Simulation summary

Q: What does rev-vdW-DF2 on r2SCAN+rVV10 geometries give for one Kr atom in amorphous SiO2 of low density (at one cell's bottleneck, in a ring of 8 Si and 8 O atoms, centred 2.72 Å from the nearest atom of the undisturbed glass, closest contact Kr to O 2.95 Å) (remark: not checked against measurements; the glass is a bond-switching model)?
A: The Ea for permeation (highest transition state on the easiest route through the glass vs. the free gas) is 0.23 eV and the overall diffusion barrier along the optimal minimum-energy path (MEP) through the glass, referenced to the lowest-energy site is 0.53 eV.